Computed values

| Compound | Space group | Theory | Result |
|---|---|---|---|
| monoclinic KCoMnCl5 | C2/c, no. 15 | r²SCAN+U+rVV10 | mean K Bader volume 21.2 Å³; mean Co Bader volume 13.0 Å³; mean Mn Bader volume 11.5 Å³; mean Cl Bader volume 31.6 Å³ |
| orthorhombic KPb2F5 | Cmcm, no. 63 | r²SCAN | mean K Bader volume 19.9 Å³; mean Pb Bader volume 23.6 Å³; mean F Bader volume 17.8 Å³ |
| monoclinic Li2RuO3 | C2/m, no. 12 | r²SCAN | mean Li Bader volume 2.8 Å³; mean Ru Bader volume 10.3 Å³; mean O Bader volume 12.1 Å³ |
| hexagonal La3AuIn3Ge2 | P-62m, no. 189 | r²SCAN | mean La Bader volume 24.0 Å³; mean Au Bader volume 26.5 Å³; mean In Bader volume 24.7 Å³; mean Ge Bader volume 28.5 Å³ |
| monoclinic Sc6P3Se2S | C2/m, no. 12 | r²SCAN | mean Sc Bader volume 10.8 Å³; mean P Bader volume 27.1 Å³; mean Se Bader volume 28.6 Å³; mean S Bader volume 26.5 Å³ |
| triclinic KAg2NbBr8 | P-1, no. 2 | r²SCAN+rVV10 | mean K Bader volume 22.1 Å³; mean Ag Bader volume 22.5 Å³; mean Nb Bader volume 12.3 Å³; mean Br Bader volume 35.5 Å³ |
| monoclinic BaRhF5 | C2/c, no. 15 | r²SCAN | mean Ba Bader volume 25.0 Å³; mean Rh Bader volume 12.3 Å³; mean F Bader volume 16.3 Å³ |
| PaAt4 | C2/m | r²SCAN+rVV10 | mean Pa Bader volume 23.6 Å³; mean At Bader volume 52.2 Å³ |
| monoclinic K2LiAsO4 | C2/m, no. 12 | r²SCAN | mean K Bader volume 19.2 Å³; mean Li Bader volume 3.1 Å³; mean As Bader volume 7.8 Å³; mean O Bader volume 17.6 Å³ |
| orthorhombic CaIrGa | Pnma, no. 62 | r²SCAN | mean Ca Bader volume 13.1 Å³; mean Ir Bader volume 28.2 Å³; mean Ga Bader volume 16.2 Å³ |
| Cs2PtVS4 | Fddd | r²SCAN+rVV10 | mean Cs Bader volume 36.7 Å³; mean Pt Bader volume 23.1 Å³; mean V Bader volume 9.7 Å³; mean S Bader volume 30.3 Å³ |
| EuCu5Al7 | Imm2 | r²SCAN | mean Eu Bader volume 18.1 Å³; mean Cu Bader volume 17.3 Å³; mean Al Bader volume 12.6 Å³ |
| monoclinic C14H18Cl2N2S2 | P21/c, no. 14 | r²SCAN+rVV10 | mean C Bader volume 10.0 Å³; mean H Bader volume 5.4 Å³; mean N Bader volume 14.0 Å³; mean S Bader volume 25.5 Å³; mean Cl Bader volume 36.7 Å³ |
| La5AgSi2 | I4/mcm | r²SCAN | mean La Bader volume 28.7 Å³; mean Ag Bader volume 37.8 Å³; mean Si Bader volume 28.9 Å³ |
| orthorhombic MnScInSe3 | Cmcm, no. 63 | r²SCAN+rVV10 | mean Mn Bader volume 13.2 Å³; mean Sc Bader volume 10.8 Å³; mean In Bader volume 27.0 Å³; mean Se Bader volume 31.2 Å³ |
| hexagonal Hf5Sn4 | P63/mcm, no. 193 | r²SCAN | mean Hf Bader volume 17.1 Å³; mean Sn Bader volume 27.2 Å³ |
| tetragonal VFeCo2 | P4/mmm, no. 123 | r²SCAN | mean V Bader volume 9.4 Å³; mean Fe Bader volume 11.4 Å³; mean Co Bader volume 12.1 Å³ |
| monoclinic Ba2SrTc2N6 | C2/m, no. 12 | r²SCAN | mean Ba Bader volume 26.0 Å³; mean Sr Bader volume 17.3 Å³; mean Tc Bader volume 15.0 Å³; mean N Bader volume 18.6 Å³ |
| orthorhombic Sr3Pd2P3 | Cmcm, no. 63 | r²SCAN | mean Sr Bader volume 18.8 Å³; mean Pd Bader volume 23.3 Å³; mean P Bader volume 26.3 Å³ |
| tetragonal CoNiCu | P4/nmm, no. 129 | r²SCAN | mean Co Bader volume 10.6 Å³; mean Ni Bader volume 11.0 Å³; mean Cu Bader volume 11.1 Å³ |
| rhombohedral Sc4Pd2AuIn | R-3m, no. 166 | r²SCAN | mean Sc Bader volume 11.5 Å³; mean Pd Bader volume 26.6 Å³; mean Au Bader volume 29.6 Å³; mean In Bader volume 26.3 Å³ |
| Zr4C2Sb | Cmcm | r²SCAN | mean Zr Bader volume 14.8 Å³; mean C Bader volume 16.0 Å³; mean Sb Bader volume 30.1 Å³ |
| orthorhombic ordered SrGe0.75Si0.25 | Pmm2, no. 25 | r²SCAN | mean Sr Bader volume 21.5 Å³; mean Ge Bader volume 35.7 Å³; mean Si Bader volume 35.0 Å³ |
| HfRhAs | Pnma | r²SCAN | mean Hf Bader volume 13.4 Å³; mean Rh Bader volume 17.3 Å³; mean As Bader volume 17.8 Å³ |